Simulation summary

Task: estimate the r²SCAN result for La3Ir2Zn9 [Immm].
Answer: CIE L* 79, a* coordinate in CIELAB color space 0.00, colour coordinate b* 3 and metric chroma C*ab 3

Task: estimate the r²SCAN result for Zr3Pd2In3 [P-62m].
Answer: CIE L* 78, a* coordinate in CIELAB color space -1, colour coordinate b* 5 and metric chroma C*ab 5

Q: What does r²SCAN give for Gd2Ir2Be [Immm]?
A: The CIE L* is 74, the a* coordinate in CIELAB color space is -2, the colour coordinate b* is 0.00 and the metric chroma C*ab is 2.

Q: What does r²SCAN give for LaPt3Zn2 [P6/mmm]?
A: The CIE L* is 80, the a* coordinate in CIELAB color space is 1, the colour coordinate b* is -3 and the metric chroma C*ab is 4.

Task: estimate the r²SCAN result for La2Ag4Zn3Ga [P-4m2].
Answer: CIE L* 85, a* coordinate in CIELAB color space -3, colour coordinate b* 7 and metric chroma C*ab 7

Q: What does r²SCAN give for Ca2InGe [Amm2]?
A: The CIE L* is 73, the a* coordinate in CIELAB color space is 5, the colour coordinate b* is 0.00 and the metric chroma C*ab is 5.

Task: estimate the r²SCAN result for MgPd2Au [P4/mmm].
Answer: CIE L* 81, a* coordinate in CIELAB color space 1, colour coordinate b* 1 and metric chroma C*ab 1

Task: estimate the r²SCAN result for CaLaMg2Au4 [P4/mmm].
Answer: CIE L* 83, a* coordinate in CIELAB color space 3, colour coordinate b* 9 and metric chroma C*ab 10

Q: What does r²SCAN give for Ta4W3Ru [Pmmm]?
A: The CIE L* is 80, the a* coordinate in CIELAB color space is 0.00, the colour coordinate b* is 2 and the metric chroma C*ab is 2.

Q: What does r²SCAN give for Sc2Pt3Si5 [Ibam]?
A: The CIE L* is 76, the a* coordinate in CIELAB color space is 1, the colour coordinate b* is 0.00 and the metric chroma C*ab is 1.

Q: What does r²SCAN give for Sc4AuSiC2 [P-6m2]?
A: The CIE L* is 80, the a* coordinate in CIELAB color space is 0.00, the colour coordinate b* is 1 and the metric chroma C*ab is 2.

Task: estimate the r²SCAN result for CaMgCd4 [C2/m].
Answer: CIE L* 89, a* coordinate in CIELAB color space 0.00, colour coordinate b* -1 and metric chroma C*ab 1

Q: What does r²SCAN give for La5Ga5Al2 [C2/m]?
A: The CIE L* is 78, the a* coordinate in CIELAB color space is 2, the colour coordinate b* is 2 and the metric chroma C*ab is 3.

Q: What does r²SCAN give for Sc6N5 [C2/m]?
A: The CIE L* is 53, the a* coordinate in CIELAB color space is 3, the colour coordinate b* is -3 and the metric chroma C*ab is 5.

Q: What does r2SCAN+rVV10 give for Hf5P2Te4 [R-3m]?
A: The CIE L* is 73, the a* coordinate in CIELAB color space is 2, the colour coordinate b* is 0.00 and the metric chroma C*ab is 2.

Task: estimate the r²SCAN result for ZnSn4 [I4/mmm].
Answer: CIE L* 95, a* coordinate in CIELAB color space 0.00, colour coordinate b* 4 and metric chroma C*ab 4

Q: What does r²SCAN give for Ti4AuC3 [P63/mmc]?
A: The CIE L* is 74, the a* coordinate in CIELAB color space is 8, the colour coordinate b* is 0.00 and the metric chroma C*ab is 8.

Q: What does r²SCAN give for MoPd3 [Pmmn]?
A: The CIE L* is 85, the a* coordinate in CIELAB color space is -1, the colour coordinate b* is -1 and the metric chroma C*ab is 2.

Task: estimate the r²SCAN result for LaTiPt2Zn [I-4m2].
Answer: CIE L* 76, a* coordinate in CIELAB color space 3, colour coordinate b* 6 and metric chroma C*ab 7

Q: What does r²SCAN give for La5Pt2Ge5 [C2/m]?
A: The CIE L* is 74, the a* coordinate in CIELAB color space is 0.00, the colour coordinate b* is 0.00 and the metric chroma C*ab is 0.00.

Task: estimate the r2SCAN+rVV10 result for Hg2UCl5 [I4/mmm].
Answer: CIE L* 68, a* coordinate in CIELAB color space -8, colour coordinate b* 21 and metric chroma C*ab 22

Q: What does r²SCAN give for V4W3Mo4 [I4/mmm]?
A: The CIE L* is 80, the a* coordinate in CIELAB color space is 1, the colour coordinate b* is 1 and the metric chroma C*ab is 1.

Task: estimate the r²SCAN result for Cs2KZnF6 [Fm-3m].
Answer: CIE L* 40, a* coordinate in CIELAB color space -6, colour coordinate b* -25 and metric chroma C*ab 26

Q: What does r²SCAN give for Sc3Ga2Ge3 [I4cm]?
A: The CIE L* is 81, the a* coordinate in CIELAB color space is 0.00, the colour coordinate b* is 2 and the metric chroma C*ab is 2.